Computed values

anti-Ruddlesden–Popper Ba4As2O (I4/mmm) was studied in hybrid DFT (HSE06), where its energy of formation equals -1.65 eV/atom.
Within r2SCAN+rVV10, K3BeH5 (I4/mcm) is found to have an energy of formation of -0.37 eV/atom.